Computed values

B1 magnesium oxide, titanium–boron defect pair (Ti_Mg–B_Mg), charge -1, spin 1, about Cs symmetry, nucleus: Mg with 6 O at 1.96 to 2.14 Å, 6.64 Å from the atom with the most spin
functional: HSE06 hybrid DFT
remark: the isotropic part lacks core polarization
principal ²⁵Mg hyperfine value (smallest in size): -1.19 MHz
principal ²⁵Mg hyperfine value (middle in size): -1.20 MHz
principal ²⁵Mg hyperfine value (largest in size): -1.51 MHz